## hydroxylated monoclinic HfO2(-111), with 2.3 terminal OH and 2.3 bridging OH per nm², Br atom (in Br2HHfO; bonded to Hf) of the adsorbed product of the step O-HfBr3* + H2O → O-HfBr2(OH)* + HBr (earlier: HfBr4 binds at O-H and loses Br as HBr), coverage 0.76 per nm²
PBEsol ΔSCF on r2SCAN+rVV10 geometries results
remark: not checked against measurements; the product may have lower forms
Br 3d5/2 core-level shift (CLS) from the line of Br bound to Hf in gas-phase HfBr4: -2.11 eV

## amorphous Al2SiO5, reaction Al-O + HBr → Al-Br + H-O of one molecule with one Al-O bond, at one 1.81 Å bond picked as typical, with the attacked Al bonded to 4 O, and the leaving O to 3 Al at angles of 110° and 115° to the bond
transition-state theory on r2SCAN+rVV10 results
remark: not checked against measurements; a learned potential made the glass; other bonds change too; the search is unsure in glasses with a metal; the attacked bond doesn't fully break; no tunnelling or back reaction
log10 of the first-order rate constant in s⁻¹ at 400 °C for a molecule adjacent to the bond: 4.0
log₁₀ k_eff (effective rate per bond in s⁻¹, equilibrium with 1 bar gas, 400 °C): -18.0
log10 of the first-order rate constant in s⁻¹ at 900 °C for a molecule adjacent to the bond: 7.6
log₁₀ k_eff (effective rate per bond in s⁻¹, equilibrium with 1 bar gas, 900 °C): -8.2

## alpha-quartz silica, O-site F complexed with Si-site Sn, net spin 1 μB at charge 0 and 0 μB at charge -1, in a metastable form at charge -1
HISS + one-dimensional multiphonon theory with HSE06 coupling results
remark: it has rearranged away from the named sites; such values missed their lab check badly, and real capture can be far faster
electron capture cross section by direct multiphonon emission at 300 K for the defect in charge state 0: 5.5e-22 cm²

## H_i defect in amorphous In-Sn-Zn oxide, cation ratio In:Sn:Zn = 1:1:1, mean over sites, Fermi level at the conduction band minimum, against ½H2
HSE results
remark: a learned potential made the glass; not checked against measurements
E^f (q = +1): -1.03 eV
defect formation energy ΔEf(q = -1) with q = -1 limited to hydride geometries: 1.45 eV